First-principles data

According to PBEsol, B diffusion along the (11-21)[1-100] symmetric tilt grain boundary in hcp Ru (remark: the same calculation in r2SCAN missed its lab check) has a relative energy of substitutional B, referenced to the most stable B state there of 0.20 eV and an E(B_i) − E(most stable B state there) of 0.00 eV. According to RPBE, B diffusion along the Σ9 (221)[1-10] symmetric tilt grain boundary in fcc Rh (remark: the same calculation in r2SCAN missed its lab check) has a relative energy of substitutional B, referenced to the most stable B state there of 1.06 eV and an E(B_i) − E(most stable B state there) of 0.00 eV.